DFT results

| Formula | Case | Theory | Remark | Relative stability of the Mn interstitial/interstitialcy (energy above the lowest-energy Mn state there) [eV] |
|---|---|---|---|---|
| Mn diffusion along the coincidence interface of Cu(111) with two sheets of graphene | matched at 12:13 surface cells, rotated by 16.1°, graphene strained by -1.5% and -1.5% | RPBE+D4 | the same calculation in r2SCAN missed its lab check; an idealized interface; its electronic state is unsure; its dispersion energy is unsure | 1.45 |
| Mn diffusion along the coincidence interface of Cu(111) with N-terminated wurtzite AlN(000-1) | matched at 13:9 surface cells, rotated by 13.9°, AlN strained by -2.2% and -2.2% | r²SCAN | this method missed its lab check; an idealized interface; may depend on the cell's width; the cell's two interfaces act on each other across the thin layer | 0.32 |